First-principles data

[HSE06 on r²SCAN geometries] non-crystalline In-Ga oxide of metal composition In:Ga = 2:1, In atom (neighbours O at 2.04, 2.11, 2.16, 2.16 and 2.18 Å; nearest metal Ga at 3.09 Å; 2.27 Å from the defect) at an O vacancy (charge +1; the missing O was bonded to 2 In and 2 Ga; nearest metals In at 1.8 Å, Ga at 2.0 Å, In at 2.3 Å, Ga at 2.8 Å and Ga at 3.4 Å) (remark: a learned potential made the glass; it may ionize in a larger cell; this form is never the stable one in HSE06): net s spin on the atom (in its PAW sphere) = 0.015 electrons, net p spin on the atom (in its PAW sphere) = 0.014 electrons, net d spin on the atom (in its PAW sphere) = 0.007 electrons
[DFT-r2SCAN] non-crystalline In-Zn oxide of metal composition In:Zn = 1:2, Zn atom (neighbours O at 2.00, 2.01, 2.08, 2.21 and 2.35 Å; H at 1.81 Å; nearest metal Zn at 3.01 Å; 1.81 Å from the defect) at interstitial H (charge 0; as H on metal; nearest metals Zn at 1.8 Å, Zn at 1.8 Å, Zn at 1.9 Å, Zn at 2.8 Å and In at 3.2 Å) (remark: a learned potential made the glass; this form is never the stable one in HSE06): net s spin on the atom (in its PAW sphere) = -0.004 electrons, net p spin on the atom (in its PAW sphere) = 0.002 electrons, net d spin on the atom (in its PAW sphere) = 0.052 electrons
[DFT-r2SCAN] InGaZnO₄ in the amorphous phase, In atom (neighbours O at 2.02, 2.11, 2.11, 2.18 and 2.34 Å; nearest metal Ga at 2.90 Å; 2.34 Å from the defect) at an O vacancy (charge +1; the missing O was bonded to 3 In and 1 Zn; nearest metals Zn at 1.8 Å, In at 2.0 Å, In at 2.3 Å, In at 2.5 Å and Ga at 3.6 Å) (remark: a learned potential made the glass; this form is never the stable one in HSE06): net s spin on the atom (in its PAW sphere) = 0.009 electrons, net p spin on the atom (in its PAW sphere) = 0.010 electrons, net d spin on the atom (in its PAW sphere) = 0.005 electrons
[DFT-r2SCAN] amorphous oxide with a metal composition of In:Ga:Zn = 1:2:1, O atom (neighbours Ga at 1.84 Å (which has 3 O), Ga at 1.90 Å (4 O), Ga at 1.92 Å (4 O); 2.83 Å from the defect) at an O vacancy (charge +1; the missing O was bonded to 3 Ga; nearest metals Ga at 1.8 Å, Ga at 1.9 Å, Ga at 2.1 Å, Zn at 2.7 Å and Ga at 3.6 Å) (remark: a learned potential made the glass; this form is never the stable one in HSE06): net s spin on the atom (in its PAW sphere) = 0.006 electrons, net p spin on the atom (in its PAW sphere) = 0.056 electrons
[HSE06 on r²SCAN geometries] amorphous Ga-Zn oxide (Ga:Zn = 2:1), Ga atom (neighbours O at 1.85, 1.93, 1.93, 1.98 and 2.10 Å; nearest metal Ga at 2.83 Å; 5.07 Å from the defect) at an O vacancy holding one H (charge 0; as H on metal; the missing O was bonded to 2 Ga and 1 Zn; nearest metals Ga at 1.8 Å, Ga at 2.1 Å, Zn at 2.4 Å, Ga at 3.6 Å and Ga at 3.6 Å) (remark: a learned potential made the glass; it may ionize in a larger cell; this form is never the stable one in HSE06): net s spin on the atom (in its PAW sphere) = 0.006 electrons, net p spin on the atom (in its PAW sphere) = 0.003 electrons, net d spin on the atom (in its PAW sphere) = 0.001 electrons
[LAK on r²SCAN geometries] amorphous In-Ga-Zn oxide (In:Ga:Zn = 1:1:2), In atom (neighbours O at 2.07, 2.09, 2.10 and 2.18 Å; nearest metal Zn at 3.00 Å; 2.02 Å from the defect) at an O vacancy (charge +1; the missing O was bonded to 1 In, 1 Ga and 1 Zn; nearest metals Ga at 1.6 Å, In at 2.0 Å, Zn at 2.4 Å, Zn at 3.2 Å and Zn at 3.3 Å) (remark: a learned potential made the glass; this form is never the stable one in HSE06): net s spin on the atom (in its PAW sphere) = 0.020 electrons, net p spin on the atom (in its PAW sphere) = 0.020 electrons, net d spin on the atom (in its PAW sphere) = 0.012 electrons
[LAK on r²SCAN geometries] non-crystalline Ga-Zn oxide of metal composition Ga:Zn = 5:1, Ga atom (neighbours O at 1.81, 1.84, 1.85 and 1.86 Å; nearest metal Ga at 2.82 Å; 2.36 Å from the defect) at an O vacancy holding two H (charge +1; as two H on metals; the missing O was bonded to 2 Ga and 2 Zn; nearest metals Ga at 2.0 Å, Zn at 2.0 Å, Zn at 2.3 Å, Ga at 2.4 Å and Ga at 3.3 Å) (remark: a learned potential made the glass; this form is never the stable one in HSE06): net s spin on the atom (in its PAW sphere) = -0.001 electrons, net p spin on the atom (in its PAW sphere) = -0.002 electrons, net d spin on the atom (in its PAW sphere) = 0.002 electrons
[HSE06 on r²SCAN geometries] non-crystalline In-Zn oxide of metal composition In:Zn = 1:3, H atom (neighbours Zn at 1.80 Å (which has 3 O), Zn at 1.81 Å (4 O); nearest O at 2.33 and 2.49 Å) at an O vacancy holding two H (charge +1; as two H on metals; the missing O was bonded to 1 In and 3 Zn; nearest metals In at 1.9 Å, Zn at 2.1 Å, Zn at 2.2 Å, Zn at 2.4 Å and In at 3.3 Å) (remark: a learned potential made the glass; the structure isn't a minimum in HSE06; this form is never the stable one in HSE06): net s spin on the atom (in its PAW sphere) = 0.205 electrons
[HSE06 on r²SCAN geometries] amorphous oxide with a metal composition of In:Ga:Zn = 1:1:4, In atom (neighbours O at 2.10, 2.12, 2.14, 2.24, 2.46 and 2.50 Å; nearest metal Zn at 3.05 Å; 4.4 Å from the defect) at an O vacancy (charge +1; the missing O was bonded to 1 In and 2 Zn; nearest metals Zn at 1.6 Å, Zn at 1.7 Å, Zn at 2.7 Å, In at 3.0 Å and In at 3.1 Å) (remark: a learned potential made the glass; it may ionize in a larger cell; this form is never the stable one in HSE06): net s spin on the atom (in its PAW sphere) = 0.001 electrons, net p spin on the atom (in its PAW sphere) = 0.000 electrons, net d spin on the atom (in its PAW sphere) = 0.000 electrons
[HSE06 on r²SCAN geometries] amorphous Ga-Zn oxide (Ga:Zn = 1:1), Ga atom (neighbours O at 1.83, 1.86 and 1.92 Å; nearest metal Zn at 2.84 Å; 1.91 Å from the defect) with the most spin in its sphere at an O vacancy holding one H (charge 0; as H on metal; the missing O was bonded to 2 Ga and 1 Zn; nearest metals Zn at 1.8 Å, Ga at 1.9 Å, Ga at 2.1 Å, Zn at 3.4 Å and Ga at 3.5 Å) (remark: a learned potential made the glass; this form is never the stable one in HSE06): net s spin on the atom (in its PAW sphere) = 0.138 electrons, net p spin on the atom (in its PAW sphere) = 0.128 electrons, net d spin on the atom (in its PAW sphere) = 0.005 electrons
[LAK on r²SCAN geometries] amorphous oxide with a metal composition of In:Ga:Zn = 1:3:2, O atom (neighbours Ga at 1.84 Å (which has 3 O), Zn at 1.94 Å (4 O), In at 2.07 Å (5 O); 2.95 Å from the defect) at an O vacancy holding one H (charge 0; as H on metal; the missing O was bonded to 3 Ga; nearest metals Ga at 1.8 Å, Ga at 1.8 Å, Ga at 2.0 Å, Ga at 3.5 Å and Zn at 3.5 Å) (remark: a learned potential made the glass; it may ionize in a larger cell; this form is never the stable one in HSE06): net s spin on the atom (in its PAW sphere) = 0.006 electrons, net p spin on the atom (in its PAW sphere) = 0.045 electrons
[HSE06 on r²SCAN geometries] amorphous oxide with a metal composition of In:Ga:Zn = 5:1:6, O atom (neighbours Zn at 1.92 Å (which has 4 O), In at 2.05 Å (6 O), Zn at 2.11 Å (4 O), In at 2.22 Å (6 O); 2.54 Å from the defect) at interstitial H (charge 0; as H on metal; nearest metals Zn at 1.7 Å, In at 2.3 Å, In at 2.5 Å, In at 3.1 Å and Zn at 3.2 Å) (remark: a learned potential made the glass; the structure isn't a minimum in HSE06; this form is never the stable one in HSE06): net s spin on the atom (in its PAW sphere) = 0.003 electrons, net p spin on the atom (in its PAW sphere) = 0.091 electrons
[DFT-r2SCAN] non-crystalline In-Ga oxide of metal composition In:Ga = 1:1, In atom (neighbours O at 2.05, 2.06, 2.16, 2.25 and 2.42 Å; nearest metal Ga at 3.04 Å; 2.44 Å from the defect) at an O vacancy (charge +1; the missing O was bonded to 3 In; nearest metals In at 2.0 Å, In at 2.0 Å, In at 2.4 Å, Ga at 3.2 Å and In at 3.5 Å) (remark: a learned potential made the glass; this form is never the stable one in HSE06): net s spin on the atom (in its PAW sphere) = 0.007 electrons, net p spin on the atom (in its PAW sphere) = 0.002 electrons, net d spin on the atom (in its PAW sphere) = 0.001 electrons
[LAK on r²SCAN geometries] amorphous oxide with a metal composition of In:Ga:Zn = 3:2:1, O atom (neighbours Ga at 1.85 Å (which has 4 O), Ga at 1.90 Å (3 O), Zn at 1.91 Å (3 O); 2.63 Å from the defect) at an O vacancy holding one H (charge 0; as H on metal; the missing O was bonded to 1 Ga and 3 Zn; nearest metals Zn at 1.7 Å, Ga at 1.8 Å, Zn at 2.0 Å, In at 3.2 Å and Ga at 3.5 Å) (remark: a learned potential made the glass; this form is never the stable one in HSE06): net s spin on the atom (in its PAW sphere) = 0.005 electrons, net p spin on the atom (in its PAW sphere) = 0.061 electrons
[LAK on r²SCAN geometries] amorphous oxide with a metal composition of In:Ga:Zn = 2:1:1, In atom (neighbours O at 2.06, 2.12, 2.16, 2.18 and 2.29 Å; nearest metal In at 3.07 Å; 2.04 Å from the defect) with the most spin in its sphere at an O vacancy (charge +1; the missing O was bonded to 3 In and 1 Zn; nearest metals In at 2.0 Å, Zn at 2.1 Å, In at 2.3 Å, In at 2.3 Å and In at 3.7 Å) (remark: a learned potential made the glass; it may ionize in a larger cell; this form is never the stable one in HSE06): net s spin on the atom (in its PAW sphere) = 0.043 electrons, net p spin on the atom (in its PAW sphere) = 0.035 electrons, net d spin on the atom (in its PAW sphere) = 0.007 electrons
[DFT-r2SCAN] amorphous oxide with a metal composition of In:Ga:Zn = 4:1:1, In atom (neighbours O at 2.04, 2.07, 2.10, 2.23 and 2.30 Å; nearest metal Ga at 3.26 Å; 2.69 Å from the defect) at interstitial H (charge 0; as H on metal; nearest metals In at 2.2 Å, In at 2.6 Å, Ga at 2.6 Å, In at 2.7 Å and In at 3.0 Å) (remark: a learned potential made the glass; the structure isn't a minimum in HSE06; this form is never the stable one in HSE06): net s spin on the atom (in its PAW sphere) = -0.002 electrons, net p spin on the atom (in its PAW sphere) = -0.003 electrons, net d spin on the atom (in its PAW sphere) = -0.001 electrons
[DFT-r2SCAN] non-crystalline In-Ga oxide of metal composition In:Ga = 1:5, Ga atom (neighbours O at 1.90, 1.92, 1.93 and 2.06 Å; nearest metal Ga at 2.79 Å; 1.58 Å from the defect) at an O vacancy (charge +1; the missing O was bonded to 1 In and 2 Ga; nearest metals Ga at 1.6 Å, Ga at 1.7 Å, In at 2.6 Å, Ga at 3.3 Å and In at 3.7 Å) (remark: a learned potential made the glass; this form is never the stable one in HSE06): net s spin on the atom (in its PAW sphere) = 0.038 electrons, net p spin on the atom (in its PAW sphere) = 0.036 electrons, net d spin on the atom (in its PAW sphere) = 0.008 electrons
[DFT-r2SCAN] amorphous In-Zn oxide (In:Zn = 2:1), Zn atom (neighbours O at 1.86, 1.98, 2.03 and 2.15 Å; H at 1.75 Å; nearest metal Zn at 3.04 Å; 1.75 Å from the defect) at interstitial H (charge 0; as H on metal; nearest metals Zn at 1.7 Å, In at 2.1 Å, Zn at 3.0 Å, Zn at 3.3 Å and In at 3.4 Å) (remark: a learned potential made the glass; the structure isn't a minimum in HSE06; this form is never the stable one in HSE06): net s spin on the atom (in its PAW sphere) = -0.016 electrons, net p spin on the atom (in its PAW sphere) = 0.000 electrons, net d spin on the atom (in its PAW sphere) = 0.092 electrons
[HSE06 on r²SCAN geometries] amorphous In-Ga-Zn oxide (In:Ga:Zn = 5:1:3), H atom (neighbours Zn at 1.74 Å (which has 5 O); nearest O at 2.42 and 2.48 Å) with the most spin in its sphere at interstitial H (charge 0; as H on metal; nearest metals Zn at 1.7 Å, In at 2.7 Å, In at 2.9 Å, Zn at 2.9 Å and In at 3.5 Å) (remark: a learned potential made the glass; the structure isn't a minimum in HSE06; this form is never the stable one in HSE06): net s spin on the atom (in its PAW sphere) = 0.286 electrons
[DFT-r2SCAN] amorphous oxide with a metal composition of In:Ga:Zn = 3:1:2, Ga atom (neighbours O at 1.83, 1.85 and 1.86 Å; nearest metal Ga at 3.10 Å; 1.73 Å from the defect) with the most spin in its sphere at an O vacancy (charge +1; the missing O was bonded to 2 In and 1 Ga; nearest metals Ga at 1.7 Å, In at 2.1 Å, In at 2.4 Å, Ga at 3.4 Å and Zn at 3.5 Å) (remark: a learned potential made the glass; this form is never the stable one in HSE06): net s spin on the atom (in its PAW sphere) = 0.090 electrons, net p spin on the atom (in its PAW sphere) = 0.094 electrons, net d spin on the atom (in its PAW sphere) = 0.006 electrons
[LAK on r²SCAN geometries] non-crystalline In-Zn oxide of metal composition In:Zn = 1:1, O atom (neighbours In at 2.10 Å (which has 6 O), In at 2.12 Å (4 O), In at 2.18 Å (6 O); 3.3 Å from the defect) at an O vacancy (charge +1; the missing O was bonded to 2 In and 2 Zn; nearest metals Zn at 1.9 Å, In at 2.0 Å, In at 2.1 Å, Zn at 2.3 Å and Zn at 3.1 Å) (remark: a learned potential made the glass; it may ionize in a larger cell; this form is never the stable one in HSE06): net s spin on the atom (in its PAW sphere) = 0.004 electrons, net p spin on the atom (in its PAW sphere) = 0.053 electrons
[LAK on r²SCAN geometries] amorphous oxide with a metal composition of In:Ga:Zn = 4:2:3, In atom (neighbours O at 2.04, 2.08, 2.10, 2.11 and 2.25 Å; nearest metal Zn at 3.11 Å; 5.04 Å from the defect) at an O vacancy (charge +1; the missing O was bonded to 1 In, 1 Ga and 1 Zn; nearest metals Ga at 1.9 Å, Zn at 2.4 Å, In at 2.5 Å, Zn at 2.9 Å and In at 3.5 Å) (remark: a learned potential made the glass; it may ionize in a larger cell; this form is never the stable one in HSE06): net s spin on the atom (in its PAW sphere) = 0.004 electrons, net p spin on the atom (in its PAW sphere) = 0.002 electrons, net d spin on the atom (in its PAW sphere) = 0.001 electrons
[LAK on r²SCAN geometries] amorphous oxide with a metal composition of In:Ga:Zn = 2:1:2, In atom (neighbours O at 2.04, 2.07, 2.09, 2.13 and 2.39 Å; nearest metal Zn at 3.04 Å; 4.72 Å from the defect) at an O vacancy (charge +1; the missing O was bonded to 1 In and 2 Ga; nearest metals Ga at 1.6 Å, Ga at 2.0 Å, In at 2.5 Å, Zn at 3.4 Å and Zn at 3.5 Å) (remark: a learned potential made the glass; the structure isn't a minimum in HSE06; it may ionize in a larger cell; this form is never the stable one in HSE06): net s spin on the atom (in its PAW sphere) = 0.001 electrons, net p spin on the atom (in its PAW sphere) = 0.000 electrons, net d spin on the atom (in its PAW sphere) = 0.000 electrons
[HSE06 on r²SCAN geometries] amorphous oxide with a metal composition of In:Ga:Zn = 2:1:3, Zn atom (neighbours O at 1.85, 1.95 and 2.01 Å; nearest metal Zn at 3.03 Å; 3.72 Å from the defect) at an O vacancy holding one H (charge 0; as H on metal; the missing O was bonded to 3 In and 1 Zn; nearest metals In at 2.0 Å, In at 2.1 Å, Zn at 2.4 Å, Zn at 3.2 Å and Zn at 3.2 Å) (remark: a learned potential made the glass; it may ionize in a larger cell; this form is never the stable one in HSE06): net s spin on the atom (in its PAW sphere) = 0.032 electrons, net p spin on the atom (in its PAW sphere) = 0.034 electrons, net d spin on the atom (in its PAW sphere) = 0.011 electrons
[DFT-r2SCAN] amorphous In-Ga-Zn oxide (In:Ga:Zn = 2:3:1), Ga atom (neighbours O at 1.81, 1.81 and 1.84 Å; nearest metal In at 3.01 Å; 1.91 Å from the defect) with the most spin in its sphere at an O vacancy (charge +1; the missing O was bonded to 2 In and 2 Ga; nearest metals Ga at 1.9 Å, In at 2.0 Å, In at 2.6 Å, Ga at 2.7 Å and Zn at 3.0 Å) (remark: a learned potential made the glass; this form is never the stable one in HSE06): net s spin on the atom (in its PAW sphere) = 0.060 electrons, net p spin on the atom (in its PAW sphere) = 0.086 electrons, net d spin on the atom (in its PAW sphere) = 0.013 electrons
[DFT-r2SCAN] amorphous Ga2O3, Ga atom (neighbours O at 1.87, 1.90, 1.97, 2.02 and 2.07 Å; nearest metal Ga at 2.96 Å; 4.14 Å from the defect) at an O vacancy (charge +1; the missing O was bonded to 3 Ga; nearest metals Ga at 1.7 Å, Ga at 2.0 Å, Ga at 2.3 Å, Ga at 3.1 Å and Ga at 3.2 Å) (remark: a learned potential made the glass; this form is never the stable one in HSE06): net s spin on the atom (in its PAW sphere) = 0.004 electrons, net p spin on the atom (in its PAW sphere) = 0.003 electrons, net d spin on the atom (in its PAW sphere) = 0.001 electrons
[DFT-r2SCAN] non-crystalline Ga-Zn oxide of metal composition Ga:Zn = 1:5, Zn atom (neighbours O at 1.96, 1.99, 2.13 and 2.22 Å; H at 1.86 Å; nearest metal Zn at 2.77 Å; 1.86 Å from the defect) at an O vacancy holding one H (charge 0; as H on metal; the missing O was bonded to 4 Zn; nearest metals Zn at 1.9 Å, Zn at 1.9 Å, Zn at 1.9 Å, Zn at 2.7 Å and Zn at 2.9 Å) (remark: a learned potential made the glass; it may ionize in a larger cell; this form is never the stable one in HSE06): net s spin on the atom (in its PAW sphere) = 0.007 electrons, net p spin on the atom (in its PAW sphere) = 0.008 electrons, net d spin on the atom (in its PAW sphere) = 0.004 electrons
[DFT-r2SCAN] non-crystalline In-Ga oxide of metal composition In:Ga = 3:1, In atom (neighbours O at 2.06, 2.11, 2.18, 2.26, 2.31 and 2.57 Å; nearest metal In at 3.08 Å; 4.98 Å from the defect) at an O vacancy (charge +1; the missing O was bonded to 1 In and 2 Ga; nearest metals Ga at 1.7 Å, Ga at 2.2 Å, In at 2.2 Å, In at 3.2 Å and Ga at 3.2 Å) (remark: a learned potential made the glass; this form is never the stable one in HSE06): net s spin on the atom (in its PAW sphere) = 0.004 electrons, net p spin on the atom (in its PAW sphere) = 0.002 electrons, net d spin on the atom (in its PAW sphere) = 0.000 electrons
[HSE06 on r²SCAN geometries] In₂O₃ in the amorphous phase, O atom (neighbours In at 2.15 Å (which has 6 O), In at 2.18 Å (5 O), In at 2.23 Å (4 O), In at 2.43 Å (5 O); 2.9 Å from the defect) at an O vacancy (charge +1; the missing O was bonded to 3 In; nearest metals In at 1.9 Å, In at 2.0 Å, In at 2.9 Å, In at 3.6 Å and In at 3.7 Å) (remark: a learned potential made the glass; it may ionize in a larger cell; this form is never the stable one in HSE06): net s spin on the atom (in its PAW sphere) = 0.006 electrons, net p spin on the atom (in its PAW sphere) = 0.043 electrons
[LAK on r²SCAN geometries] non-crystalline In-Zn oxide of metal composition In:Zn = 1:5, Zn atom (neighbours O at 1.89, 1.92 and 2.07 Å; H at 1.71 Å; nearest metal Zn at 2.69 Å; 1.71 Å from the defect) at interstitial H (charge 0; as H on metal; nearest metals Zn at 1.7 Å, Zn at 1.8 Å, Zn at 2.1 Å, Zn at 3.0 Å and Zn at 3.1 Å) (remark: a learned potential made the glass; the structure isn't a minimum in HSE06; this form is never the stable one in HSE06): net s spin on the atom (in its PAW sphere) = 0.001 electrons, net p spin on the atom (in its PAW sphere) = 0.019 electrons, net d spin on the atom (in its PAW sphere) = 0.032 electrons